DFT results

PET-OMat-S (machine-learned potential) predicts that Ag4WO4 (space group I4/mmm) (remark: without LO-TO splitting) has a highest Γ-point phonon frequency of 750 cm-1.

r2SCAN predicts that an Al-for-Co substitution in CoPtSi₄ (space group R3̄m) (substituted fraction x = 1/4) has a substitution energy E_sub of 3.44 eV.

PBEsol predicts that a neutral vacancy on the Co sublattice in CoTiF₆ (space group Fm3̄m) (calculated in a cell of 32 atoms) (remark: not the ground state) has a DOS near EF (about ±0.4 eV) of 0.337 states/eV per atom, a spin polarisation near the Fermi level of -99.88 %, a total spin magnetic moment of the cell of 11 Bohr magnetons and a highest spin magnetic moment among all atomic sites of 2.855 Bohr magnetons.

PBE gives 3R-AgAlO₂ (112̄0) (4.4-Å-thick slab) an E_vac − E_VBM of 5.29 eV.

PET-OMat-S (machine-learned potential) predicts that Cs₂RbGa₉ (space group I4̄m2) has a Hill shear modulus of 21.47 GPa, a VRH Young's modulus of 51.51 GPa, a single-crystal elastic constant C11 of 59.81 GPa, a single-crystal elastic constant C12 of 9.82 GPa, a single-crystal elastic constant C13 of 13.83 GPa and a single-crystal elastic constant C33 of 63.09 GPa.

PBEsol gives a neutral vacancy on the Mo sublattice in IrMoO₅ (space group Amm2) (28-atom supercell, +1.2% in-plane biaxial strain, (001)-oriented in the ordered crystal's frame) an average outward relaxation of the first-neighbor shell around the defect of 0.190 Å and a largest displacement of a host atom of 0.617 Å.

PBE predicts that a N-for-O substitution in siderite (FeCO₃) (space group R3̄c) (doped with 16.7% nitrogen) has a total spin magnetic moment of the cell of 8.784 Bohr magnetons and a highest spin magnetic moment among all atomic sites of 3.766 Bohr magnetons.

PBEsol gives wurtzite HgTe (101̄0) (12.0-Å-thick slab) a surface energy per unit area of 0.15 J/m2.